Simulation summary

## (1̄11) facet of monoclinic HfO₂ bearing 2.3 terminal and 6.9 bridging chlorine atoms per square nanometer, reaction Cl* + MoO2Cl2 → MoO2Cl3* (bound by one of its O in the place of that Cl), surface cell area 1.31 nm²
rev-vdW-DF2//r2SCAN+rVV10 results
remark: r2SCAN+rVV10 missed its lab check on barriers; includes the strain of a crowded layer
ΔE‡ (from the adsorbed state): 0.66 eV
energy of the transition state with respect to the separated reactants: 0.28 eV

## TiN(100) (clean surface), reaction Co(CO)3(NO) → Co(CO)2(NO)* + CO*, surface cell area 1.16 nm²
rev-vdW-DF2//r2SCAN+rVV10 results
remark: r2SCAN+rVV10 missed its lab check on barriers; from a constrained structure, not a true saddle; its electronic state is in doubt; the adsorbed molecule has a nearly broken bond
ΔE‡ (from the adsorbed state): 0.77 eV

## α-cristobalite SiO₂(101) slab terminated with NH₂ at 4.9 groups/nm², reaction Mo(CO)6 → MoC6O6(NH2)* (in which the surface's Si-N bond parts, with what it took from the surface in brackets), surface cell area 1.63 nm²
HSE06-D3(BJ)//r2SCAN+rVV10 results
remark: r2SCAN+rVV10 missed its lab check on barriers; the slab has a lower form; the surface is metastable, as it has a lower form
ΔE‡ (from the adsorbed state): 1.49 eV
energy of the transition state with respect to the separated reactants: 0.93 eV